Calculated properties

- pentatitanium trisilicide (No. 140): r2SCAN meta-GGA resistivity times mean free path along worst axis 46.7 ×10⁻¹⁶ Ω m²
- CaPd5Si2 (calcium palladium silicide) (No. 71): r2SCAN meta-GGA resistivity times mean free path along worst axis 25.9 ×10⁻¹⁶ Ω m²
- Tm3Mn3Ga2Si (thulium manganese gallium silicide) (No. 189): r2SCAN meta-GGA resistivity times mean free path along worst axis 144 ×10⁻¹⁶ Ω m²
- Y2SnAs (Cmcm): r2SCAN+rVV10 resistivity times mean free path along worst axis 56.7 ×10⁻¹⁶ Ω m²
- CaRuSb (calcium ruthenium antimonide) (No. 129): r2SCAN meta-GGA resistivity times mean free path along worst axis 31.6 ×10⁻¹⁶ Ω m²
- LaTi2Co2 intermetallic (No. 139): r2SCAN meta-GGA resistivity times mean free path along worst axis 17.8 ×10⁻¹⁶ Ω m²
- NbZnGaAl intermetallic (No. 119): r2SCAN meta-GGA resistivity times mean free path along worst axis 16.4 ×10⁻¹⁶ Ω m²
- Sr2NiPt (Amm2): r2SCAN meta-GGA resistivity times mean free path along worst axis 62.9 ×10⁻¹⁶ Ω m²